Relaxed structures from a DFT study of interstitial O near the interface of amorphous HfO2 on amorphous InGaZnO4

They can include metastable forms and reference structures, such as a clean host or a free molecule. Learned potentials proposed many of the starting structures, and made any amorphous part.

A periodic cell (Ga20Hf40In20O161Zn20, charge +2), relaxed in r2SCAN:
261
Lattice="11 0 0 0 11 0 0 0 26.3517" pbc="T T T"
O 7.866 1.019 0.106
O 6.036 8.387 0.123
In 1.763 9.308 0.243
O 4.365 5.687 0.421
O 5.207 0.052 0.467
O 3.454 8.236 0.696
Ga 0.901 4.287 0.765
In 9.54 2.121 0.942
O 10.393 5.525 0.893
Zn 5.241 2.002 1.02
O 0.326 7.908 1.151
Zn 7.027 7.488 1.58
O 7.592 9.75 1.569
O 7.182 5.362 1.768
In 4.87 9.534 1.844
In 9.708 9.581 1.878
O 0.779 10.264 1.862
In 1.899 1.019 1.954
O 0.773 2.814 2.029
O 1.875 5.331 2.023
Zn 7.264 0.571 2.095
O 3.676 2.13 2.216
In 3.684 6.555 2.238
Ga 9.009 5.47 2.275
O 8.821 7.44 2.335
O 6.647 2.38 2.383
Ga 0.72 6.744 2.548
O 9.274 0.772 2.642
O 9.247 3.613 2.682
O 5.407 7.712 2.789
O 3.233 10.423 2.85
Zn 2.976 3.735 2.959
Zn 6.226 4.163 3.011
O 2.042 7.803 3.19
O 5.871 10.847 3.417
O 4.521 4.855 3.499
Ga 1.643 9.594 3.602
Zn 4.251 0.914 3.738
O 10.477 5.904 3.653
In 0.128 3.823 3.83
Zn 8.18 2.437 3.922
O 10.363 9.275 3.932
O 1.24 0.611 4.107
In 9.146 7.601 4.544
In 10.21 0.353 4.621
O 2.01 3.989 4.633
O 7.697 5.984 4.564
In 5.822 7.184 4.778
Ga 6.852 10.378 4.878
O 6.77 3.29 5.039
O 3.713 6.822 4.977
O 7.317 8.656 5.005
O 8.178 0.695 5.234
O 10.195 2.62 5.218
O 3.753 1.728 5.398
O 2.091 9.442 5.46
In 3.662 4.817 5.596
Ga 7.282 4.819 5.927
In 2.034 0.628 6.109
Zn 5.426 2.17 6.093
Ga 3.023 8.015 6.146
O 5.989 0.095 6.358
O 5.658 5.604 6.353
O 9.94 7.523 6.49
O 10.975 10.741 6.511
O 4.777 8.479 6.742
Zn 0.412 8.8 6.795
Ga 10.641 3.061 6.963
Ga 7.744 0.988 7.103
O 0.087 4.773 7.442
O 8.358 4.896 7.419
O 1.842 7.439 7.417
Ga 4.882 10.148 7.501
O 1.005 1.928 7.62
O 3.288 4.504 7.614
Ga 9.78 6.108 7.604
O 6.466 2.262 7.721
O 3.155 10.751 7.729
O 9.193 2.174 7.776
Zn 5.562 6.969 7.754
Zn 1.748 5.622 8.118
O 8.464 10.597 8.07
In 10.406 0.399 8.452
O 7.215 7.274 8.697
O 0.596 9.548 8.843
In 7.82 3.474 8.944
O 5.755 10.425 9.082
Zn 2.032 2.286 9.173
Ga 4.208 4.539 9.294
O 4.533 6.44 9.298
O 10.273 6.691 9.343
In 7.588 9.19 9.271
Ga 2.37 10.013 9.265
Zn 5.517 1.429 9.445
O 3.946 2.68 9.561
O 6.112 4.473 10.042
O 3.65 8.908 9.967
O 2.398 5.425 10.131
Ga 10.905 8.351 10.086
O 2.162 0.477 10.307
O 7.193 1.957 10.287
O 10.108 0.954 10.413
Ga 3.156 7.163 10.547
O 9.019 3.984 10.612
In 6.356 6.593 10.563
O 9.283 9.059 10.619
Ga 9.637 5.708 10.788
O 1.368 2.776 10.958
Ga 4.941 9.876 11.018
O 1.404 7.938 11.089
O 6.489 8.777 11.103
O 5.075 0.702 11.301
In 8.339 0.66 11.376
Zn 0.653 0.63 11.571
In 3.392 1.857 11.586
O 8.198 6.459 11.631
Zn 6.78 3.36 11.711
Ga 1.709 4.434 11.655
O 10.994 5.232 11.928
O 4.559 6.793 11.915
O 3.519 3.946 12.128
In 9.862 3.259 12.476
In 8.599 8.467 12.572
O 0.269 9.976 12.577
O 4.246 9.499 12.721
O 7.938 2.192 12.894
Ga 4.479 5.245 12.888
Ga 1.053 8.358 12.972
O 8.11 10.526 13.054
O 10.793 1.585 13.205
O 6.212 4.563 13.163
Zn 5.497 8.241 13.339
O 2.68 1.038 13.352
O 10.392 7.507 13.387
O 2.003 6.715 13.451
O 1.194 3.948 13.588
Zn 7.775 5.825 13.731
O 7.186 7.638 13.816
O 9.369 4.629 14.022
Zn 10.272 10.754 13.968
Hf 0.214 5.74 14.14
Zn 3.317 10.339 14.152
Hf 1.451 2.155 14.463
Hf 7.451 1.012 14.634
O 4.246 5.518 14.716
O 1.873 8.897 14.725
O 5.674 2.292 15.042
Hf 2.991 7.14 15.241
O 4.691 8.252 15.175
Hf 5.682 4.258 15.367
O 8.998 10.935 15.428
O 0.699 0.363 15.532
O 8.448 2.411 15.736
O 6.096 10.904 15.702
O 7.316 5.288 15.764
O 1.634 5.67 15.823
O 2.89 2.644 15.856
O 0.12 2.848 15.922
O 10.186 6.044 15.937
O 3.426 10.733 16.074
Hf 9.179 4.309 16.247
Hf 4.541 1.322 16.519
Hf 10.037 1.224 16.597
O 7.531 8.339 16.694
Hf 5.763 9.104 16.656
Hf 1.322 9.767 16.677
O 2.412 7.87 17.114
O 10.827 8.315 17.059
O 5.365 4.225 17.298
Hf 0.609 6.454 17.424
Hf 1.754 3.368 17.484
O 10.851 4.323 17.688
O 5.082 7.414 17.771
O 10.449 10.639 17.832
Hf 9.011 8.892 17.933
O 8.272 4.627 18.03
Hf 6.637 6.066 18.043
O 5.863 1.467 18.062
O 9.324 2.034 18.318
O 3.475 2.275 18.271
O 2.248 10.261 18.339
O 5.092 9.889 18.519
O 1.039 1.927 18.6
O 2.088 5.174 18.553
O 7.956 10.488 18.57
O 8.051 7.28 18.956
Hf 3.497 8.498 18.957
Hf 5.24 3.216 19.163
O 10.563 6.132 19.237
Hf 9.748 3.845 19.352
Hf 9.588 0.479 19.642
Hf 2.556 0.858 19.64
O 5.713 5.324 19.581
Hf 6.256 0.165 19.725
O 1.603 7.786 19.654
O 9.928 8.89 19.902
O 6.889 2.705 20.215
O 4.602 1.278 20.387
Hf 1.296 5.757 20.36
O 0.437 0.18 20.61
Hf 9.232 6.962 20.603
O 4.184 7.568 20.585
O 2.943 9.924 20.61
O 4.073 3.796 20.741
O 0.433 3.986 20.696
O 8.721 4.956 20.717
O 9.637 2.248 20.792
O 8.037 0.179 20.952
Hf 0.768 9.133 21.013
O 2.271 1.935 21.384
O 5.94 9.839 21.411
Hf 4.51 5.679 21.468
O 0.053 7.013 21.713
Hf 7.6 3.605 21.844
Hf 0.375 2.165 21.855
O 7.931 7.805 21.876
O 2.442 5.91 21.983
O 6.353 5.216 22.077
Hf 4.117 9.212 22.225
Hf 4.132 2.322 22.306
Hf 7.874 9.787 22.413
O 2.009 8.65 22.584
O 10.025 9.545 22.554
O 4.04 0.198 22.833
O 6.175 2.504 22.94
O 4.933 7.325 23.02
O 4.086 4.27 23.183
O 8.783 2.675 23.317
O 8.477 5.269 23.316
Hf 6.936 6.701 23.334
Hf 1.434 6.933 23.445
O 0.609 0.745 23.463
O 0.471 3.312 23.52
O 8.479 -0.001 24.088
O 6.968 8.822 24.052
O 3.29 2.088 24.305
Hf 9.769 4.17 24.37
Hf 10.392 10.358 24.394
O 3.903 9.233 24.514
O 6.106 0.334 24.575
Hf 7.292 1.992 24.625
O 10.934 5.972 24.572
O 2.878 6.325 24.705
O 8.399 7.093 24.847
Hf 4.122 0.204 24.864
O 5.888 5.84 24.885
O 0.605 8.578 24.911
Hf 1.235 1.967 25.024
Hf 3.959 4.319 25.152
Hf 4.525 7.391 25.344
O 8.26 3.586 25.692
O 5.565 3.082 25.769
Hf 7.243 10.015 25.795
O 10.8 0.729 25.931
O 10.782 3.234 25.973
O 2.255 3.647 26.013
Hf 10.23 7.246 25.979
O 9.316 9.251 26.008
O 2.397 0.369 26.125
O 8.207 6.604 26.114
Zn 6.756 4.752 26.313

A periodic cell (Ga20Hf40In20O161Zn20), relaxed in r2SCAN:
261
Lattice="11 0 0 0 11 0 0 0 26.3517" pbc="T T T"
O 7.872 1.073 0.041
O 6.005 8.42 0.106
In 1.641 9.322 0.252
O 4.328 5.743 0.443
O 5.159 0.087 0.463
O 9.646 5.682 0.713
O 3.37 8.279 0.66
Ga 1.153 4.147 0.818
In 9.538 2.215 0.876
Zn 5.215 2.018 0.965
O 0.067 5.66 0.95
O 10.973 8.058 1.158
O 7.653 9.784 1.478
Zn 6.967 7.621 1.621
O 7.072 5.512 1.714
In 4.777 9.569 1.796
In 1.933 1.024 1.934
In 9.674 9.606 1.941
O 0.734 10.328 1.877
Zn 7.256 0.597 2.028
O 0.738 2.764 2.051
O 1.979 5.24 2.201
In 3.633 6.588 2.236
O 3.698 2.146 2.252
O 6.617 2.426 2.328
Ga 0.637 6.78 2.449
O 8.669 7.546 2.539
Ga 8.754 5.594 2.595
O 9.231 0.909 2.655
O 9.214 3.738 2.696
Zn 6.094 4.183 2.762
O 5.318 7.779 2.804
O 3.198 10.436 2.881
Zn 3.031 3.708 3.098
O 1.955 7.856 3.059
O 5.884 10.832 3.39
O 4.56 4.905 3.564
Ga 1.572 9.627 3.615
Zn 4.274 0.896 3.748
O 10.467 5.98 3.662
Zn 8.128 2.466 3.81
In 0.131 3.908 3.803
O 10.37 9.364 3.99
O 1.245 0.63 4.126
O 7.767 5.921 4.482
In 10.212 0.464 4.625
In 9.146 7.7 4.627
O 1.991 3.938 4.733
In 5.778 7.16 4.736
Ga 6.84 10.366 4.867
O 3.642 6.835 4.974
O 6.814 3.214 5.078
O 7.259 8.626 5.081
O 8.184 0.648 5.25
O 10.227 2.677 5.208
O 3.762 1.721 5.402
O 2.048 9.423 5.464
In 3.649 4.843 5.625
Ga 7.301 4.779 5.867
In 2.033 0.652 6.114
Zn 5.442 2.158 6.087
Ga 3.003 8.024 6.176
O 5.973 0.09 6.34
O 5.699 5.639 6.294
O 9.934 7.566 6.546
O 10.978 10.79 6.528
O 4.758 8.47 6.746
Zn 0.416 8.848 6.818
Ga 10.662 3.091 6.952
Ga 7.753 0.993 7.091
O 8.346 4.914 7.389
O 0.083 4.803 7.461
O 1.835 7.457 7.461
Ga 4.883 10.145 7.492
O 1.021 1.964 7.628
O 3.302 4.522 7.63
Ga 9.761 6.122 7.628
O 6.473 2.25 7.726
Zn 5.596 6.972 7.739
O 3.146 10.732 7.718
O 9.208 2.195 7.762
Zn 1.747 5.633 8.146
O 8.47 10.623 8.096
In 10.41 0.435 8.465
O 7.237 7.272 8.698
In 7.814 3.48 8.927
O 0.597 9.569 8.861
O 5.757 10.419 9.062
Zn 2.041 2.302 9.185
Ga 4.221 4.546 9.306
O 4.539 6.456 9.272
In 7.574 9.201 9.267
Ga 2.383 10.012 9.272
O 10.271 6.705 9.357
Zn 5.518 1.402 9.45
O 3.952 2.684 9.572
O 6.114 4.484 10.024
O 3.654 8.917 10.001
O 2.421 5.411 10.136
Ga 10.904 8.366 10.1
O 2.168 0.484 10.3
O 7.195 1.972 10.283
O 10.107 0.965 10.431
O 9.045 3.987 10.574
In 6.346 6.603 10.568
Ga 3.17 7.159 10.551
O 9.275 9.062 10.621
Ga 9.644 5.71 10.796
O 1.353 2.773 10.961
O 1.407 7.919 11.082
O 6.495 8.773 11.093
Ga 4.934 9.854 11.102
O 5.084 0.68 11.322
In 8.319 0.647 11.362
Zn 0.666 0.618 11.576
In 3.408 1.843 11.588
O 8.192 6.442 11.633
Zn 6.761 3.332 11.71
Ga 1.718 4.422 11.662
O 0.012 5.226 11.916
O 4.555 6.756 11.89
O 3.511 3.921 12.149
In 9.873 3.226 12.429
In 8.579 8.451 12.566
O 0.276 9.947 12.554
O 4.229 9.42 12.774
O 7.937 2.167 12.884
Ga 4.473 5.235 12.892
Ga 1.06 8.326 12.968
O 8.052 10.501 13.022
O 6.194 4.53 13.141
O 10.779 1.557 13.196
O 2.639 1.005 13.321
O 2.015 6.683 13.445
O 10.391 7.486 13.365
Zn 5.511 8.248 13.476
O 1.184 3.916 13.59
Zn 7.766 5.789 13.711
O 7.209 7.62 13.847
O 9.391 4.594 13.973
Zn 10.28 10.718 13.951
Hf 0.22 5.719 14.129
Zn 3.286 10.314 14.153
Hf 1.433 2.119 14.462
Hf 7.418 0.964 14.613
O 4.26 5.514 14.72
O 1.847 8.851 14.729
O 5.65 2.25 15.045
Hf 2.984 7.125 15.266
O 4.697 8.219 15.308
Hf 5.672 4.226 15.388
O 8.97 10.879 15.375
O 0.67 0.315 15.503
O 8.425 2.353 15.708
O 7.343 5.196 15.664
O 6.088 10.824 15.709
O 2.882 2.624 15.832
O 1.64 5.646 15.828
O 0.09 2.796 15.919
O 10.189 6.011 15.906
O 3.345 10.736 16.049
Hf 9.183 4.261 16.186
Hf 4.519 1.264 16.509
Hf 9.999 1.157 16.561
Hf 1.289 9.73 16.698
Hf 5.834 9.034 16.759
O 7.501 8.02 16.911
O 2.387 7.848 17.127
O 10.791 8.254 17.111
O 5.376 4.266 17.318
Hf 0.586 6.409 17.442
Hf 1.759 3.354 17.466
O 10.87 4.331 17.65
O 10.472 10.598 17.796
O 8.293 4.602 17.949
O 5.074 7.398 17.888
O 5.849 1.47 18.019
Hf 6.73 6.099 18.129
Hf 9.023 8.739 18.115
O 3.461 2.269 18.245
O 9.311 1.962 18.286
O 2.232 10.253 18.332
O 5.077 9.916 18.493
O 7.932 10.381 18.517
O 1.015 1.972 18.631
O 2.095 5.142 18.551
Hf 3.524 8.487 18.985
Hf 5.21 3.213 19.142
O 8.1 7.177 19.193
Hf 9.803 3.754 19.288
O 10.561 6.134 19.304
Hf 9.656 0.392 19.624
Hf 6.291 0.238 19.712
Hf 2.547 0.833 19.651
O 5.808 5.286 19.671
O 1.635 7.765 19.665
O 9.958 8.977 19.943
O 6.83 2.524 20.162
O 4.549 1.261 20.348
Hf 1.353 5.762 20.365
O 8.617 4.763 20.522
O 0.506 0.166 20.593
O 4.227 7.568 20.628
O 2.978 9.909 20.591
O 9.689 2.176 20.743
O 0.396 4.027 20.715
O 4.123 3.816 20.763
O 8.075 0.17 20.881
Hf 9.231 6.661 20.902
Hf 0.774 9.118 21.014
O 2.256 1.982 21.347
O 5.961 9.891 21.384
Hf 4.617 5.694 21.557
Hf 7.518 3.553 21.748
O 0.122 7.022 21.73
Hf 0.373 2.217 21.845
O 7.903 7.824 21.849
O 2.502 5.919 21.987
O 6.455 5.202 22.248
Hf 4.16 9.204 22.224
Hf 4.108 2.304 22.292
Hf 7.863 9.789 22.358
O 10.041 9.556 22.54
O 2.05 8.676 22.58
O 4.045 0.186 22.799
O 6.139 2.426 22.858
O 8.873 5.581 22.874
O 5.031 7.352 23.067
O 4.12 4.26 23.202
O 8.698 2.87 23.254
O 0.591 0.812 23.423
Hf 1.488 6.965 23.448
O 0.397 3.385 23.513
Hf 7.146 6.755 23.497
O 8.458 0.127 23.962
O 7.093 8.819 24.038
O 3.194 2.033 24.202
Hf 9.728 4.38 24.311
Hf 10.347 10.438 24.332
O 10.968 6.081 24.529
O 3.923 9.252 24.489
O 6.075 0.34 24.565
Hf 7.265 2.021 24.582
O 2.897 6.338 24.703
Hf 4.085 0.224 24.838
O 5.819 5.802 24.879
O 0.588 8.664 24.88
Hf 1.2 2.033 24.985
Hf 4.097 4.359 25.17
O 8.292 6.573 25.212
Hf 4.515 7.423 25.326
O 8.248 3.645 25.599
O 5.553 2.993 25.671
Hf 7.225 10.037 25.733
Hf 10.038 7.362 25.798
O 9.218 9.277 25.767
O 10.756 0.821 25.888
O 10.826 3.392 25.968
O 2.425 3.53 26.046
O 2.36 0.381 26.125
Zn 7.072 5.078 26.195

A periodic cell (Ga20Hf40In20O161Zn20, charge -1, net moment 1 μB), relaxed in r2SCAN:
261
Lattice="11 0 0 0 11 0 0 0 26.3517" pbc="T T T"
O 7.855 0.969 0.085
O 6.07 8.369 0.054
In 1.774 9.247 0.175
O 5.189 0.075 0.425
O 4.416 5.673 0.397
O 3.495 8.228 0.649
Ga 0.88 4.294 0.743
O 10.343 5.449 0.781
In 9.497 2.165 0.889
Zn 5.186 2.011 1.006
O 0.351 7.847 1.046
Zn 6.954 7.357 1.502
O 8.859 7.402 1.618
O 7.55 9.785 1.557
O 7.165 5.325 1.726
In 4.939 9.523 1.771
In 9.725 9.579 1.778
O 0.818 10.194 1.79
In 1.863 0.994 1.901
O 1.861 5.402 1.907
Zn 7.285 0.618 2.04
O 0.854 2.879 2.094
Ga 9.019 5.465 2.145
O 3.637 2.132 2.212
In 3.685 6.55 2.188
O 6.697 2.418 2.253
O 9.315 0.714 2.534
Ga 0.726 6.776 2.486
O 9.258 3.589 2.608
O 5.436 7.709 2.745
O 3.348 10.388 2.809
Zn 2.792 3.733 2.926
Zn 6.148 4.141 2.979
O 2.074 7.79 3.147
O 4.431 4.837 3.386
O 5.923 10.959 3.353
O 10.371 6.033 3.51
Ga 1.829 9.568 3.601
Zn 4.219 0.925 3.727
O 10.174 9.219 3.83
O 1.309 0.386 3.993
Zn 8.179 2.619 4.033
In 10.976 3.874 3.974
O 7.694 6.123 4.422
In 10.237 0.286 4.531
O 1.927 4.31 4.573
In 9.166 7.604 4.639
In 5.862 7.256 4.769
Ga 6.9 10.485 4.823
O 6.559 3.401 4.908
O 3.775 6.87 4.955
O 7.341 8.757 4.97
O 8.212 0.832 5.183
O 3.659 1.807 5.342
O 0.076 2.193 5.276
O 9.223 3.913 5.384
In 3.734 4.85 5.502
O 2.078 9.363 5.473
Ga 7.535 4.81 5.793
In 1.845 0.851 6.071
Zn 5.338 2.277 6.054
O 5.796 5.636 6.247
Ga 3.064 8.001 6.179
O 5.962 0.181 6.266
O 9.992 7.511 6.539
O 10.936 10.686 6.467
O 4.807 8.524 6.737
Ga 10.453 3.131 6.776
Zn 0.481 8.804 6.803
Ga 7.683 1.065 7.075
Ga 4.84 10.23 7.421
O 3.351 4.518 7.531
O 0.047 4.744 7.519
O 1.891 7.419 7.463
O 8.203 5.108 7.574
O 9.112 2.222 7.728
O 6.401 2.341 7.666
Ga 9.771 6.097 7.661
Zn 5.631 6.93 7.681
O 3.102 10.826 7.651
O 0.883 1.933 7.753
Zn 1.748 5.558 8.02
O 8.418 10.658 8.017
In 10.371 0.459 8.397
O 7.171 7.389 8.723
O 0.593 9.597 8.847
In 7.756 3.546 8.91
O 5.703 10.515 9.002
Zn 1.961 2.32 9.221
O 4.504 6.494 9.212
Ga 2.376 10.094 9.212
Ga 4.191 4.58 9.254
In 7.515 9.305 9.261
Zn 5.45 1.461 9.436
O 10.247 6.729 9.383
O 3.885 2.729 9.582
O 6.055 4.534 10.041
O 3.617 8.969 9.977
O 2.411 5.409 10.097
Ga 10.886 8.397 10.077
O 7.143 2.016 10.245
O 2.167 0.502 10.336
O 10.055 0.965 10.396
In 6.3 6.672 10.536
Ga 3.132 7.187 10.469
O 8.942 4.021 10.648
O 9.25 9.099 10.599
Ga 9.596 5.741 10.806
O 1.301 2.79 11.018
O 1.382 7.924 11.071
O 6.453 8.865 11.101
Ga 4.865 9.899 11.106
O 5.056 0.717 11.328
In 8.269 0.709 11.345
Zn 0.61 0.635 11.539
In 3.38 1.882 11.604
Ga 1.695 4.465 11.638
O 8.143 6.493 11.633
Zn 6.795 3.425 11.684
O 4.518 6.793 11.85
O 10.985 5.255 11.913
O 3.456 3.957 12.198
In 9.879 3.26 12.444
In 8.553 8.497 12.535
O 0.278 9.98 12.563
O 4.181 9.445 12.783
O 7.91 2.211 12.883
Ga 4.457 5.282 12.868
Ga 1.046 8.351 12.948
O 8.065 10.556 13.02
O 10.757 1.572 13.207
O 6.176 4.579 13.15
O 2.651 1.054 13.363
O 10.367 7.523 13.356
O 1.991 6.719 13.451
Zn 5.494 8.301 13.468
O 1.123 3.947 13.617
Zn 7.74 5.846 13.71
O 7.194 7.683 13.849
Zn 10.244 10.739 13.94
O 9.359 4.639 13.982
Hf 0.199 5.762 14.13
Zn 3.254 10.35 14.167
Hf 1.404 2.15 14.466
Hf 7.406 1.003 14.608
O 4.246 5.559 14.708
O 1.829 8.882 14.745
O 5.639 2.286 15.049
Hf 2.971 7.162 15.264
O 4.688 8.254 15.313
Hf 5.654 4.267 15.375
O 8.949 10.904 15.385
O 0.654 0.338 15.525
O 8.412 2.381 15.717
O 7.32 5.244 15.685
O 6.079 10.861 15.716
O 1.631 5.686 15.832
O 2.857 2.648 15.851
O 0.066 2.808 15.941
O 10.181 6.045 15.918
O 3.345 10.761 16.073
Hf 9.175 4.291 16.181
Hf 4.511 1.3 16.515
Hf 9.98 1.171 16.573
Hf 1.286 9.758 16.711
Hf 5.821 9.068 16.763
O 7.497 8.075 16.914
O 2.389 7.876 17.14
O 10.79 8.281 17.13
O 5.358 4.266 17.312
Hf 1.751 3.372 17.483
Hf 0.589 6.434 17.45
O 10.872 4.36 17.648
O 10.46 10.621 17.822
O 8.291 4.615 17.945
O 5.073 7.417 17.889
O 5.836 1.476 18.038
Hf 6.73 6.117 18.117
Hf 9.021 8.768 18.129
O 9.308 1.983 18.311
O 3.452 2.288 18.267
O 2.231 10.279 18.351
O 5.086 9.923 18.527
O 2.1 5.16 18.558
O 7.936 10.414 18.559
O 1.004 2.006 18.67
Hf 3.524 8.506 18.997
Hf 5.211 3.226 19.145
O 8.105 7.185 19.176
Hf 9.814 3.777 19.289
O 10.571 6.141 19.314
Hf 6.29 0.251 19.749
Hf 9.649 0.423 19.652
Hf 2.533 0.852 19.68
O 5.808 5.303 19.663
O 1.637 7.778 19.68
O 9.956 8.965 19.963
O 6.82 2.507 20.182
O 4.537 1.266 20.372
Hf 1.37 5.777 20.382
O 8.594 4.77 20.495
O 0.497 0.178 20.606
O 4.235 7.588 20.643
O 2.97 9.921 20.611
O 0.4 4.045 20.719
O 9.656 2.219 20.786
O 4.136 3.828 20.769
O 8.086 0.169 20.929
Hf 9.241 6.661 20.894
Hf 0.772 9.128 21.038
O 2.251 2.001 21.389
O 5.969 9.9 21.438
Hf 4.649 5.71 21.57
O 0.132 7.021 21.749
Hf 7.568 3.528 21.75
O 7.897 7.797 21.842
Hf 0.362 2.26 21.886
O 2.523 5.937 21.994
O 6.493 5.177 22.244
Hf 4.154 9.205 22.239
Hf 4.115 2.324 22.301
Hf 7.894 9.749 22.38
O 10.053 9.553 22.549
O 2.049 8.677 22.602
O 4.008 0.205 22.821
O 8.94 5.559 22.826
O 6.159 2.412 22.882
O 5.079 7.362 23.076
O 4.134 4.274 23.188
O 8.694 2.884 23.314
O 0.589 0.803 23.439
O 0.4 3.4 23.53
Hf 7.247 6.664 23.534
Hf 1.467 6.959 23.477
O 8.496 0.093 24.02
O 7.291 8.711 24.101
O 3.267 2.11 24.275
Hf 9.674 4.427 24.422
Hf 10.397 10.396 24.372
O 6.112 0.262 24.518
O 3.942 9.24 24.495
Hf 7.284 1.964 24.572
O 0.032 6.035 24.62
O 2.921 6.319 24.696
Hf 4.109 0.222 24.846
O 5.885 5.783 24.849
O 0.564 8.621 24.869
Hf 1.196 2.025 25.001
Hf 3.979 4.309 25.155
O 8.448 6.216 25.217
Hf 4.572 7.37 25.28
O 5.552 3.02 25.713
O 8.236 3.515 25.696
Hf 7.245 9.992 25.745
O 10.784 0.763 25.92
O 10.764 3.261 25.932
O 9.282 9.276 25.929
O 2.259 3.646 26.007
Hf 10.044 7.247 25.975
O 2.381 0.369 26.079
Zn 6.804 4.758 26.25
